First-principles data

monoclinic ReTaAs3 [Cm] was studied in DFT-PBEsol, where its N(E) within ~0.2 eV of EF equals 0.369 states/eV per atom.

Within DFT-r2SCAN, rocksalt HfC (uniaxial strain ∥ [001]: -3%) is found to have a N(E) within ~0.2 eV of EF of 0.121 states/eV per atom, a ΔE vs. the undeformed cell of 18.57 meV/atom and a tension-positive uniaxial stress of -16.77 GPa.

Within DFT-PBEsol, hexagonal NbCrSe2 [P-6m2] ((10-10) biaxial strain, ε = -1%) (remark: not the ground state) is found to have a N(E) within ~0.2 eV of EF of 0.379 states/eV per atom, an average electron speed at the Fermi level of 3.573 10⁵ m/s, a spin polarization around the Fermi energy of 36.66 %, a largest single-site spin moment (m_max) of 3.400 Bohr magnetons, a ΔE vs. the undeformed cell of 3.360 meV/atom and an average of the two in-plane principal stresses (tension taken as positive) of -2.584 GPa.

Within DFT-PBEsol, Sn2GeSi [P3m1] (+1% uniaxial strain along [0001]) is found to have a N(E) within ~0.2 eV of EF of 0.261 states/eV per atom.

Within LAK, tetragonal TiWCr2C2 [P4mm] (uniaxial ε_[110] = +1.5%, ε⊥ = 0) is found to have a N(E) within ~0.2 eV of EF of 0.560 states/eV per atom.

rock-salt NbC [Fm-3m] was studied in DFT-PBEsol, where its N(E) within ~0.2 eV of EF equals 0.360 states/eV per atom and its average electron speed at the Fermi level equals 8.203 10⁵ m/s.

Within rVV10, rhombohedral NbSiC2 [R3m] is found to have a N(E) within ~0.2 eV of EF of 0.468 states/eV per atom and an average electron speed at the Fermi level of 3.323 10⁵ m/s.

Within DFT-PBEsol, rhombohedral CoFe [R-3m] (remark: doubtful) is found to have a N(E) within ~0.2 eV of EF of 1.119 states/eV per atom and a spin polarization around the Fermi energy of -56.35 %.

Within DFT-r2SCAN, an ultrathin sheet of CaSnSe2Te (lattice parameters set to PbSnSe2Te values) is found to have a N(E) within ~0.2 eV of EF of 0.829 states/eV per atom.

Within PW91, tetragonal Y4Pd4AlBi [P4/m] (uniaxial strain ∥ [100]: +1.5%) is found to have a N(E) within ~0.2 eV of EF of 0.583 states/eV per atom and a tension-positive uniaxial stress of 1.158 GPa.

cubic NiCu [Pm-3m] was studied in DFT-PBEsol (remark: doubtful), where its N(E) within ~0.2 eV of EF equals 1.215 states/eV per atom and its spin polarization around the Fermi energy equals -45.84 %.

Ti4MoAl3 [Cm] (-3% biaxial strain in the (100) plane) was studied in DFT-r2SCAN (remark: doubtful: the average over energy may be far from the value at the Fermi level itself, and can even change the other way), where its N(E) within ~0.2 eV of EF equals 0.785 states/eV per atom.

Within AM05, tetragonal RuNbN2 [P4/mmm] (at 3 GPa) is found to have a N(E) within ~0.2 eV of EF of 0.551 states/eV per atom and an average electron speed at the Fermi level of 3.968 10⁵ m/s.

Within rSCAN, half-Heusler TiRuSb is found to have a N(E) within ~0.2 eV of EF of 1.393 states/eV per atom and an average electron speed at the Fermi level of 2.426 10⁵ m/s.

orthorhombic TiCoCu2 [Pmmm] (uniaxial strain ∥ [100]: +0.75%) was studied in WC, where its N(E) within ~0.2 eV of EF equals 0.644 states/eV per atom, its average electron speed at the Fermi level equals 3.067 10⁵ m/s, its spin polarization around the Fermi energy equals -20.94 % and its largest single-site spin moment (m_max) equals 0.577 Bohr magnetons.

Within DFT-PBE, WAl4 [I4/m] is found to have a N(E) within ~0.2 eV of EF of 0.515 states/eV per atom.